Computed values

transition-state theory on ωB97M-V//r2SCAN+rVV10 predicts that the reaction O-[C5H15N2Si]* + Ru(EtCp)2 → O-Ru(EtCp)* + [C5H15N2Si]EtCp (Ru(EtCp)2 = bis(ethylcyclopentadienyl)ruthenium) at a full inhibitor layer of tris(dimethylamino)(methyl)silane (bound by SiMe(NMe2)3 + H* → SiC5H15N2* + C2H7N; 0.7 per nm²) on amorphous SiO2 with a methylated surface, used as a model of SiOCH, having 2.8 Si-CH3 and 1.4 OH per square nanometer (in-plane cell area 1.45 nm², pressure of the gas 10 Pa) (remark: not checked against measurements; from a constrained structure, not a true saddle; one patch of a glass that a learned potential made; the slab may have a lower form; with estimated vibrations) has a log10 of the first-order rate constant for reaction of the adsorbed species, in s⁻¹, at 250 °C of -28.6. transition-state theory on rev-vdW-DF2//r2SCAN+rVV10 gives the reaction [C7H5O]* + Mo(CO)6 → [C7H5O]Mo(CO)5* + CO at a full inhibitor layer of benzaldehyde (bound by benzaldehyde → C7H5O* + ½ H2; 2.0 per nm²) on pristine W(110) (in-plane cell area 1.48 nm², pressure of the gas 10 Pa) (remark: not checked against measurements; with estimated vibrations) a log10 of the first-order rate constant for reaction of the adsorbed species, in s⁻¹, at 250 °C of -0.3. transition-state theory on optB88-vdW//r2SCAN+rVV10 predicts that the reaction Ti(NMe2)4 → Ti(NMe2)3* + NMe2* (Ti(NMe2)4 = tetrakis(dimethylamido)titanium) at a full inhibitor layer of acetic acid (bound by AcOH → C2H3O2* + ½ H2; 7.6 per nm²) on pristine Ru(0001) (in-plane cell area 1.57 nm², pressure of the gas 10 Pa) (remark: not checked against measurements; from a constrained structure, not a true saddle; its electronic state is in doubt; the inhibitors move aside, over an unknown barrier; with estimated vibrations) has a log10 of the first-order rate constant for reaction of the adsorbed species, in s⁻¹, at 250 °C of -53.6. transition-state theory on optB88-vdW//r2SCAN+rVV10 predicts that the reaction [C6H17N2Si]* + Ru(EtCp)2 → EtCp* + [C6H17N2Si]Ru(EtCp)* (Ru(EtCp)2 = bis(ethylcyclopentadienyl)ruthenium) at a full inhibitor layer of bis(dimethylamino)dimethylsilane (bound by SiMe2(NMe2)2 → SiC6H17N2* + ½ H2; 2.0 per nm²) on pristine Mo(110) (in-plane cell area 1.54 nm², pressure of the gas 10 Pa) (remark: not checked against measurements; from a constrained structure, not a true saddle; with estimated vibrations) has a log10 of the first-order rate constant for reaction of the adsorbed species, in s⁻¹, at 250 °C of -36.1. transition-state theory on HSE06-D3(BJ)//r2SCAN+rVV10 gives the reaction Mo(CO)6 → MoC6O6(NH2)* (in which the surface's Si-N bond parts, with what it took from the surface in brackets) at a full inhibitor layer of butanoic acid (bound by nPrCOOH + NH2* → C4H7O2* + NH3; 4.3 per nm²) on amorphous Si3N4 with 4.3 NH2 and 4.3 NH per nm² (1.16 nm² cell, gas at 10 Pa) (remark: not checked against measurements; an unconfirmed saddle; its edge-sharing tetrahedra may be unusually reactive; one patch of a glass that a learned potential made; the slab has a lower form; with estimated vibrations) a log10 of the first-order rate constant for reaction of the adsorbed species, in s⁻¹, at 250 °C of -10.9. transition-state theory on optB88-vdW//r2SCAN+rVV10 gives the reaction O-[C4H12NSi]* + MoCl5 → O-MoCl4* + [C4H12NSi]Cl at a full inhibitor layer of bis(dimethylamino)dimethylsilane (bound by SiMe2(NMe2)2 + H* → SiC4H12N* + C2H7N; 1.9 per nm²) on amorphous RuO2 film on Ru(0001) bearing 3.8 OH/nm² (model of the native oxide on Ru) (in-plane cell area 1.57 nm², pressure of the gas 10 Pa) (remark: not checked against measurements; a structure isn't fully relaxed; an upper limit; from a constrained structure, not a true saddle; its electronic state is in doubt; one patch of a glass that a learned potential made; the adsorbed precursor is ionized, so this holds only at about one per cell; the true top may be higher; with estimated vibrations) a log10 of the first-order rate constant for reaction of the adsorbed species, in s⁻¹, at 400 °C of -8.9. transition-state theory on ωB97M-V//r2SCAN+rVV10 gives the reaction Mo(cht)(CO)2* + H2 → MoH(CO)2(cht·H)* on amorphous Al2O3 with 7.2 OH per nm², carrying the product of Mo(cht)(CO)3 → Mo(cht)(CO)2* + CO (in-plane cell area 1.11 nm², pressure of the gas 10 Pa) (remark: not checked against measurements; a higher saddle may lie on the way; one patch of a glass that a learned potential made; the slab has a lower form; with estimated vibrations) a log10 of the first-order rate constant for reaction of the adsorbed species, in s⁻¹, at 250 °C of -2.0. transition-state theory on rev-vdW-DF2//r2SCAN+rVV10 predicts that the reaction MoO2Cl2 → MoO2Cl* + Cl* at a full inhibitor layer of butanethiol (bound by BuSH + OH* → C4H9S* + H2O; 3.3 per nm²) on amorphous HfO2 with 6.7 OH per nm² (1.19 nm² cell, gas at 10 Pa) (remark: not checked against measurements; from a constrained structure, not a true saddle; one patch of a glass that a learned potential made; with estimated vibrations) has a log10 of the first-order rate constant for reaction of the adsorbed species, in s⁻¹, at 400 °C of 8.4. transition-state theory on rev-vdW-DF2//r2SCAN+rVV10 gives the reaction Ru(tmm)(CO)3 → Ru(tmm)(CO)2* + CO (Ru(tmm)(CO)3 = tricarbonyl(trimethylenemethane)ruthenium) at a full inhibitor layer of trimethoxy(propyl)silane (bound by Si(nPr)(OMe)3 + H* → SiC5H13O2* + CH4O; 1.8 per nm²), less one molecule per cell, on O-covered TiN(111) (1 ML O in the sites the next N layer would occupy), 1/3 of the O carrying H (in-plane cell area 1.62 nm², pressure of the gas 10 Pa) (remark: not checked against measurements; a spectator ligand has slipped on or left its metal; from a constrained structure, not a true saddle; other bonds change too; the top may be a constrained point on the way into the layer; with estimated vibrations) a log10 of the first-order rate constant for reaction of the adsorbed species, in s⁻¹, at 250 °C of -7.4. transition-state theory on rev-vdW-DF2//r2SCAN+rVV10 predicts that the reaction [C4H9S]* + Zr(NMe2)4 → NMe2* + [C4H9S]Zr(NMe2)3* (Zr(NMe2)4 = tetrakis(dimethylamido)zirconium) at a full inhibitor layer of butanethiol (bound by BuSH → C4H9S* + ½ H2; 6.1 per nm²) on pristine Cu(111) (in-plane cell area 1.48 nm², pressure of the gas 10 Pa) (remark: not checked against measurements; a higher saddle may lie on the way; a surface atom is drawn up, over an unknown barrier; an inhibitor lifts off the surface, over an unknown barrier; from a constrained structure, not a true saddle; with estimated vibrations) has a log10 of the first-order rate constant for reaction of the adsorbed species, in s⁻¹, at 250 °C of -13.4.